Simulation summary

compound	space group	functional	result
Ta2PdPt9	P4/mmm	r2SCAN	L* value 83; a* coordinate in CIELAB color space 0.00; CIELAB yellow-blue coordinate b* 3; C* 3
orthorhombic PdSc2B6	Pbam, no. 55	r2SCAN	reflectivity (450 nm) 43 %; reflectivity (550 nm) 47 %; reflectivity (633 nm) 44 %; reflectivity (650 nm) 43 %